First-principles data

ScInAlN3 (P3m1), -0.75% uniaxial strain parallel to [1-100] | TPSS | elastic strain energy: 0.695 meV per atom | uniaxial stress (tension positive): -2.438 GPa
CuAu-ordered GaAlAs2 (P-4m2), -2.25% biaxial strain in the (100) plane, other dimensions held | optPBE-vdW | elastic strain energy: 12.50 meV per atom | mean in-plane stress σ_∥ (positive = tensile): -3.832 GPa
Li2CdI4 (P-42m), +1.2% biaxial strain in the (001) plane | DFT (PBEsol) | elastic strain energy: 0.251 meV per atom | mean in-plane stress σ_∥ (positive = tensile): 0.107 GPa
ordered Rb0.25K0.5Na0.25Br (P2/m), (001)-plane biaxial strain: +1.5% | rev-vdW-DF2 | elastic strain energy: 1.066 meV per atom | mean in-plane stress σ_∥ (positive = tensile): 0.314 GPa
Ba3MoO6 (C2/m), (001)-plane biaxial strain: +0.75% | SevenNet-l3i5 (machine-learned potential) | elastic strain energy: 0.616 meV per atom | mean in-plane stress σ_∥ (positive = tensile): 0.740 GPa
alpha-TeO2 (P4_12_12), (110)-plane biaxial strain: -3% | SevenNet-l3i5 (machine-learned potential) | elastic strain energy: 10.30 meV per atom | mean in-plane stress σ_∥ (positive = tensile): -3.906 GPa
Sc2GaP (Cmcm), (001)-plane biaxial strain: +0.5% | MACE-MPA-0 (machine-learned potential) | elastic strain energy: 0.461 meV per atom | mean in-plane stress σ_∥ (positive = tensile): 0.748 GPa
SrThCl6 (R-3), under +2.25% shear between [11-20] and [0001] | r2SCAN meta-GGA | elastic strain energy: 0.571 meV per atom | σ_shear: 0.248 GPa
ScGaAlN3 (P3m1), (0001)-plane biaxial strain: +1.5% | vdW-DF-C09 | elastic strain energy: 7.385 meV per atom | mean in-plane stress σ_∥ (positive = tensile): 7.904 GPa
2H-BaNiO3 (P63/mmc), +0.75% biaxial strain in the (10-10) plane | DFT (PBEsol) | elastic strain energy: 0.966 meV per atom | mean in-plane stress σ_∥ (positive = tensile): 1.577 GPa
Ba2SrPbSe4 (P2/m), (001)-plane biaxial strain: +1.5% | PET-OMat-S (machine-learned potential) | elastic strain energy: 2.816 meV per atom | mean in-plane stress σ_∥ (positive = tensile): 0.872 GPa
cubic perovskite SrSiO3, under uniaxial strain of +3% in the [110] direction, other dimensions fixed | DFT (PBEsol) | elastic strain energy: 11.93 meV per atom | uniaxial stress (tension positive): 12.79 GPa
AlAs, (110)-plane biaxial strain: +0.75% | TM | elastic strain energy: 1.214 meV per atom | mean in-plane stress σ_∥ (positive = tensile): 1.148 GPa
ordered Mg0.5Zn0.5O (Cmmm), (001)-plane biaxial strain: +1.5% | rigid-ion Morse (force field) | elastic strain energy: 1.759 meV per atom | mean in-plane stress σ_∥ (positive = tensile): 1.595 GPa
In2Ga2Se3Te (Cm), -1% biaxial strain in the (100) plane | SevenNet-0+D3(BJ) (machine-learned potential) | elastic strain energy: 1.470 meV per atom | mean in-plane stress σ_∥ (positive = tensile): -0.845 GPa
LiRhF4 (Cmmm), under uniaxial strain of +2.4% in the [010] direction, other dimensions fixed | r2SCAN meta-GGA | elastic strain energy: 1.096 meV per atom | uniaxial stress (tension positive): 1.225 GPa